Simulation summary

NiCuAl [P3m1]; DFT (r2SCAN); stiffness matrix element C13 93.32 GPa; stiffness matrix element C33 308.8 GPa; stiffness matrix element C44 57.75 GPa; unscreened plasma energy averaged over polarisation directions 6.023 eV; free-carrier plasma energy in the ab plane 5.453 eV; ω_p ∥ c 7.026 eV
hexagonal Zn3Mg [#194]; DFT (r2SCAN); calculated band-gap energy 0.00 eV
half-Heusler lithium zinc phosphide, P = 8 GPa; LDA (VWN); calculated minimum direct band gap 2.076 eV
BaCd [R-3m]; DFT (PBEsol); B_0 24 GPa